formula  system  method  remark  O 1s binding energy shift in the initial-state approximation, relative to the O mean in the pristine film [eV]  change in the atom's initial-state O 1s binding energy on introducing the defect [eV]
amorphous GaZnO_x (Ga/Zn = 1/1)  O atom (bonded to 3 Ga; 2.62 Å from the defect) at an O vacancy holding two H (charge 0; as two H on metals; the missing O was bonded to 2 Ga and 1 Zn; nearest metals Ga at 1.8 Å, Zn at 2.0 Å, Zn at 3.0 Å, Zn at 3.1 Å and Ga at 3.2 Å)  r2SCAN  not checked against measurements; a learned potential made the glass; includes a lasting rearrangement of the glass; with the core hole its sign may differ  0.32  -0.18
amorphous indium gallium zinc oxide with an atomic ratio of In:Ga:Zn = 2:1:3  O atom (bonded to 2 Ga and 1 Zn; 3.91 Å from the defect) at interstitial H (charge -1; as H on metal; nearest metals Zn at 1.6 Å, Zn at 1.7 Å, Zn at 2.8 Å, Zn at 2.8 Å and Ga at 3.0 Å)  r2SCAN  not checked against measurements; a learned potential made the glass; usually not the lowest form at this charge; without the cell's charged background, about 0.2 eV higher per unit of positive charge; with the core hole its sign may differ  -0.40  -0.58
amorphous InGaO_x (In/Ga = 1/5)  O atom (bonded to 1 In and 2 Ga; 2.98 Å from the defect) at interstitial H (charge -1; as a hydroxyl; nearest metals Ga at 2.2 Å, Ga at 2.3 Å, In at 2.7 Å, Ga at 3.3 Å and Ga at 3.6 Å)  r2SCAN  not checked against measurements; a learned potential made the glass; the structure isn't a minimum in HSE06; it may ionize in a larger cell; metals trap two of the electrons, and in HSE06 such forms are almost never as stable as charge +1; without the cell's charged background, about 0.2 eV higher per unit of positive charge; with the core hole its sign may differ  -0.19  0.03
amorphous indium gallium zinc oxide with an atomic ratio of In:Ga:Zn = 1:2:1  O atom (bonded to 2 In and 2 Ga; 2.99 Å from the defect) at an O vacancy holding two H (charge 0; as two H on metals; the missing O was bonded to 1 In, 1 Ga and 1 Zn; nearest metals Zn at 1.8 Å, Ga at 2.1 Å, In at 2.6 Å, Ga at 3.1 Å and Ga at 3.2 Å)  r2SCAN  not checked against measurements; a learned potential made the glass; with the core hole its sign may differ  0.26  0.06
amorphous In-Ga oxide (In:Ga = 1:2)  O atom (bonded to 3 Ga; 3.41 Å from the defect) at interstitial H (charge -1; as H on metal; nearest metals Ga at 1.5 Å, In at 2.7 Å, Ga at 2.8 Å, Ga at 3.5 Å and Ga at 3.6 Å)  r2SCAN  not checked against measurements; a learned potential made the glass; usually not the lowest form at this charge; includes a lasting rearrangement of the glass; without the cell's charged background, about 0.2 eV higher per unit of positive charge; with the core hole its sign may differ  0.38  0.15
amorphous Ga-Zn oxide (Ga:Zn = 2:1)  O atom (bonded to 1 Ga and 3 Zn; 3.09 Å from the defect) at interstitial H (charge +1; as a hydroxyl; nearest metals Ga at 2.3 Å, Ga at 2.4 Å, Ga at 2.6 Å, Ga at 3.3 Å and Ga at 3.3 Å)  r2SCAN  not checked against measurements; a learned potential made the glass; without the cell's charged background, about 0.2 eV higher per unit of positive charge; with the core hole its sign may differ  0.43  0.11
amorphous GaZnO_x (Ga/Zn = 1/2)  O atom (bonded to 1 Ga and 3 Zn; 3.61 Å from the defect) at interstitial H (charge +1; as a hydroxyl; nearest metals Zn at 2.4 Å, Zn at 2.5 Å, Ga at 2.6 Å, Zn at 2.7 Å and Ga at 3.4 Å)  r2SCAN  not checked against measurements; a learned potential made the glass; includes a lasting rearrangement of the glass; without the cell's charged background, about 0.2 eV higher per unit of positive charge; with the core hole its sign may differ  0.41  0.16
amorphous indium gallium zinc oxide with an atomic ratio of In:Ga:Zn = 3:1:1  O atom (bonded to 3 In and 1 Zn; 3.53 Å from the defect) at interstitial H (charge +1; as a hydroxyl; nearest metals In at 2.5 Å, Ga at 2.6 Å, Zn at 2.6 Å, In at 2.6 Å and In at 2.7 Å)  r2SCAN  not checked against measurements; a learned potential made the glass; without the cell's charged background, about 0.2 eV higher per unit of positive charge; with the core hole its sign may differ  0.14  0.02